Simulation summary

α-cristobalite SiO2(101) slab with single (Q3) silanols at a coverage of 4.9 nm⁻², C atom (in C5H13OSi; bonded to 3 H and C; one of 2 alike) of the adsorbed product of the step O-SiMe2(NMe2)* + iPrOH → O-SiMe2(OiPr)* + HNMe2 (earlier: SiMe2(NMe2)2 binds at O-H and loses NMe2 as HNMe2), coverage 0.61 per nm² / HSE06 ΔSCF on r2SCAN+rVV10 geometries (remark: not checked against measurements; the product may have lower forms) / C 1s core-level shift (CLS) relative to C bonded to 3 H and C in gas-phase iPrOH, averaged over 2 such atoms: -0.12 eV
amorphous HfO2 with 6.7 F per nm², C atom (bonded to 3 H and N; one of 8 alike) of intact adsorbed Hf(NMe2)4, coverage 0.84 per nm² / PBEsol ΔSCF on r2SCAN+rVV10 geometries (remark: not checked against measurements; one small patch, and a learned potential made the glass; the surface is metastable, as it has a lower form) / core-level shift of C 1s, referenced to C bonded to 3 H and N in isolated Hf(NMe2)4, mean of 8 such atoms: 0.60 eV